Simulation summary

## Bi2ZnF8 [C2/m]
r²SCAN results
static dielectric constant: 18.7

## IrAgF7 [No. 62]
r²SCAN results
formation energy: -1.56 eV/atom

## TiTa2O6 [P42/mnm]
r2SCAN+U results
mean phonon frequency (Ti): 248 cm-1
mean phonon frequency (Ta): 163 cm-1
mean phonon frequency (O): 435 cm-1

## GaPtO4 [No. 109], at T = 600 K
r²SCAN results
frequency below which heat is carried (50%): 83 cm-1
frequency below which heat is carried (90%): 189 cm-1